Computed values

Q: What does DFT-r2SCAN give for a neutral Cu vacancy defect (Vac<sub>Cu</sub>) in LaCu<sub>4</sub>GeP<sub>2</sub> (P4/nmm) (Cu-rich)?
A: The defect formation energy is 0.15 eV.